First-principles data

Q: What does RPBE//r2SCAN+rVV10 give for the reaction HF(g) → F(surface) + 1/2 H2(g) on initially bare Mo(110), after adsorbing 21.5 F per nm² (0.84 nm² cell) (remark: r2SCAN+rVV10 missed its lab check; a rebuilt layer, which a real surface needn't reach)?
A: The mean energy change of the reaction on going from zero to this coverage is -0.53 eV.

Task: estimate the RPBE//r2SCAN+rVV10 result for the reaction I(g) → I(surface) on I adsorbed on clean Cu(100), coverage 1.0 nm⁻² (surface unit cell of 1.01 nm²) (remark: r2SCAN+rVV10 missed its lab check).
Answer: mean energy change of the reaction on going from zero to this coverage -2.37 eV

Q: What does r2SCAN+rVV10 give for the reaction NH2(surface) + 1/2 F2(g) → F(surface) + 1/2 N2(g) + H2(g) on AlN(10-10), with one NH2 on each top Al and one H on each top N, after replacing 4.3 NH2 per nm² by F (surface unit cell of 0.93 nm²) (remark: not checked against measurements)?
A: The mean energy change of the reaction on going from zero to this coverage is -3.17 eV.

Q: What does RPBE//r2SCAN+rVV10 give for the reaction H(g) → H(surface) on initially clean TiN(100) after adsorption of 22.4 H atoms per nm² (surface unit cell of 0.71 nm²) (remark: not checked against measurements; a rebuilt layer, which a real surface needn't reach)?
A: The mean energy change of the reaction on going from zero to this coverage is -2.16 eV.

Task: estimate the RPBE//r2SCAN+rVV10 result for the reaction 1/2 O2(g) → O(surface) on O adsorbed on clean Al(110), coverage 26.7 nm⁻² (surface unit cell of 0.90 nm²) (remark: r2SCAN+rVV10 missed its lab check; a rebuilt layer, which a real surface needn't reach).
Answer: mean energy change of the reaction on going from zero to this coverage -4.42 eV and mean energy of reaction for raising the coverage from 17.8 per nm² to this value -4.62 eV

Q: What does rev-vdW-DF2//r2SCAN+rVV10 give for the reaction OH(surface) + 1/2 Br2(g) → Br(surface) + 1/2 O2(g) + 1/2 H2(g) on hydroxylated (0001) surface of α-Al₂O₃ (15.3 bridging OH per nm²) after OH-to-Br exchange of 10.2 per nm² (surface unit cell of 1.37 nm²) (remark: not checked against measurements; a rebuilt layer, which a real surface needn't reach)?
A: The mean energy change of the reaction on going from zero to this coverage is 2.44 eV.

Task: estimate the RPBE//r2SCAN+rVV10 result for the reaction 1/2 Cl2(g) → Cl(surface) on initially clean Si(100)-p(2×2) with buckled dimers after adsorption of 3.4 Cl atoms per nm² (surface unit cell of 1.18 nm²) (remark: r2SCAN+rVV10 missed its lab check on metals).
Answer: mean energy change of the reaction on going from zero to this coverage -2.36 eV and mean energy of reaction for raising the coverage from 1.7 per nm² to this value -2.34 eV

Q: What does rev-vdW-DF2//r2SCAN+rVV10 give for the reaction N(surface) + 3 HF(g) → 3 F(surface) + NH3(g) on β-Si₃N₄ (0001) facet capped with 6.0 F and 6.0 NH per nm² and further modified by swapping out single N atoms for 3 F each at a density of 1.3 swaps per nm² (surface unit cell of 1.50 nm²) (remark: not checked against measurements; a rebuilt layer, which a real surface needn't reach)?
A: The mean energy change of the reaction on going from zero to this coverage is -2.06 eV and the mean energy of reaction for raising the coverage from 0.7 per nm² to this value is -1.83 eV.